Computed values

W₂S₃Te (space group R3m) by PET-MAD-S 1.6+D3(BJ) (machine-learned potential) → volume per atom 19 Å³ per atom
AuAgCa₂As₂ (space group P6̄m2), (112̄0) facet, 8.8 Å film by r2SCAN → specific surface energy 0.9 J/m²
Pt₃TaSe₈ (space group P3̄m1), neutral Pt antisite on the Se site (site 1 of 4), 36-atom cell by r2SCAN+D3(BJ) → D(E) averaged from about 0.4 eV below to about 0.4 eV above E_F 0.219 states/eV per atom
anti-CdCl2-type diyttrium carbide, (112̄0) facet, 7.1 Å film by HSE06 → D(E) averaged from about 0.2 eV below to about 0.2 eV above E_F 0.494 states/eV per atom